crystal	space group	theory	remark	result
HfZr$_{2}$AlC$_{4}$ (hafnium zirconium aluminum carbide)	Pmmm, orthorhombic	r2SCAN	-	a 3.275 angstrom; unit cell dimension b 4.614 angstrom; lattice constant c 6.510 angstrom; crystal density 7.358 g/cm^3; mean nearest-neighbour distance 2.297 angstrom
ordered Mg$_{0.4}$Cd$_{0.6}$Se$_{0.2}$S$_{0.8}$	Cm, monoclinic	HSE06	-	theoretical band gap 2.81 eV
FeCo4Al3	P4/mmm	PBEsol	-	volume per atom 11.2 A^3/atom
monoclinic CaGe$_{2}$O$_{5}$	-	optB88-vdW	doubtful: it includes the strain energy of another functional's geometry	E$_{form}$ -2.18 eV atom⁻¹